corundum-type In2O3 in R-3c by DFT (r2SCAN) (remark: doubtful: it includes the strain energy of another functional's geometry) → ΔE relative to Ia-3 20.49 meV atom⁻¹